Task: estimate the rev-vdW-DF2 result for H_Ru in Ru(101̄1) (site depth 4.4 Å) (H at the side of the vacancy, vacancy formation included).
Answer: H height above the topmost atoms of the clean surface -3.82 angstrom, Δr(H) relative to the lattice site 1.13 angstrom, closest hydrogen–ruthenium contact distance 1.85 angstrom, Bader net atomic charge Q(H) -0.13 e and maximum host-atom displacement Δr_max 0.05 angstrom

Q: What does rev-vdW-DF2 give for subsurface interstitial H under the stepped Ir(211) surface (the most weakly bound atom of an adsorbed layer of 15.1 H atoms/nm² (11 per cell), with the others left on the surface, most stable site 2.15 to 4.3 Å deep)?
A: The H height above the topmost atoms of the clean surface is -3.60 angstrom, the closest hydrogen–iridium contact distance is 1.87 angstrom, the d(H–H) to the nearest other atom of the adlayer is 4.77 angstrom and the Bader net atomic charge Q(H) is 0.00 e.